## amorphous SiO2 with 4.1 OH per nm², MoCl5 adsorbed on a full inhibitor layer of bis(dimethylamino)dimethylsilane (bound by SiMe2(NMe2)2 + H* → SiC4H12N* + C2H7N; 2.1 per nm²), less one molecule per cell,, 1.45 nm² cell
transition-state theory on optB88-vdW//r²SCAN+rVV10 results
remark: not checked against measurements; a better pose may have been missed; one patch of a glass that a learned potential made; the reference layer relaxed to a lower form; the slab has a lower form; with estimated vibrations
Arrhenius activation energy of molecular desorption at 400 °C: 0.82 eV
log10 of the rate coefficient for molecular desorption in s⁻¹ at 250 °C: 9.7
log10 of the rate coefficient for molecular desorption in s⁻¹ at 400 °C: 11.5
log10 of the rate coefficient for molecular desorption in s⁻¹ at 550 °C: 12.6